Sr3Hg2SnGe (space group C2/c); SG4 (remark: doubtful: it includes the strain energy of another functional's geometry); E_mix (ref. Sr3Hg2Sn2 and Sr3Hg2Ge2, both Immm): 9.274 meV per atom